compound & space group & case & theory & result \\
\hline
SnCa₃S₄ & Pm3̄m & (210) surface plane & r2SCAN & surface formation energy 0.62 J m⁻² \\
Ga₄LaCa & P6/mmm & (101̄2) surface plane & r²SCAN+rVV10 & vacuum work function 3.86 eV \\